First-principles data

Zn4SeS3 (P-43m), bromine replacing sulfur (Br_S), alloy with ordered site occupancies
functional: r2SCAN with HSE06 band edges
remark: this method missed its lab check
most positive stable charge state: 1 e
q_min (lowest stable charge state): 0.00 e

amorphous In-Ga oxide (In:Ga = 1:1), In atom (with a share of the trapped electrons; neighbours O at 2.12, 2.20, 2.25, 2.40 and 2.59 Å; nearest metal In at 2.70 Å; 2.92 Å from the defect) at interstitial H (charge -1; as a hydroxyl; nearest metals Ga at 2.3 Å, Ga at 2.6 Å, In at 2.6 Å, In at 2.9 Å and Ga at 3.1 Å)
functional: LAK on r2SCAN geometries
remark: such values missed their lab check, which had only other elements; a learned potential made the glass; metals trap two of the electrons, and in HSE06 such forms are almost never as stable as charge +1; includes a lasting rearrangement of the glass
C_Q(¹¹⁵In): -306 MHz
η_Q: 0.19